DFT results

PET-OMAD-S (machine-learned potential) run on orthorhombic RhPtPdSn (Pmmm, orthorhombic), neutral Sn-site vacancy, 32-atom cell, from the pure elements finished: energy of formation = 3.77 eV
PET-OMAD-S (machine-learned potential) run on monoclinic Mg3Pb4Se7 (C2/m, monoclinic), neutral H interstitial defect, 42-atom cell, from the pure elements finished: energy of formation = 1.24 eV
HSE06 hybrid DFT run on trigonal CsHgInCl6 (P312, trigonal) finished: a = 6.834 Å, c lattice constant = 7.783 Å, D_calc = 3.487 g cm⁻³, mean nearest-neighbour (NN) spacing = 2.662 Å, smallest interatomic separation = 2.536 Å
rVV10 run on monoclinic ordered MoS1.4Se0.2Te0.4 (Cm, monoclinic) (remark: without LO-TO splitting) finished: highest-frequency Γ mode without LO–TO splitting = 415 1/cm
DFT (PBEsol) run on tetragonal IrNi (001) (I4_1/amd, tetragonal), 9.3 Å film finished: E_surf = 3.29 J m-2
N12 run on tetragonal Pt7AlGe2 (100) (I4/mmm, tetragonal), 4.0 Å film (remark: doubtful: it includes the strain energy of another functional's geometry) finished: E_surf = 1.69 J m-2
rev-vdW-DF2 run on monoclinic ordered In0.5Ga0.5Se0.875Te0.125 (Pm, monoclinic), neutral O interstitial defect, 32-atom cell finished: computed largest energy gap near the Fermi level = 0.517 eV, computed energy of the lowest unoccupied state relative to the highest occupied state = 0.517 eV
DFT (PBEsol) run on hexagonal Zr5GeSb3 (P6_3/mcm, hexagonal), Ga replacing Ge, 1 in 4 finished: N(E) within ~0.4 eV of EF = 0.462 states/eV per atom